| crystal | symmetry | system | theory | remark | net spin on the atom (in its Voronoi cell) [electrons] | net s spin on the atom (in its PAW sphere) [electrons] |
|---|---|---|---|---|---|---|
| diamond cubic silicon | #227 | S_Si–B_Si pair, charge 0, spin 1/2, about C3v symmetry, nucleus: Si with 4 Si at 2.36 Å, 9.33 Å from the atom with the most spin, mean of 3 alike | HSE06 hybrid DFT | probably depends on the cell's size | 0.004 | 0.002 |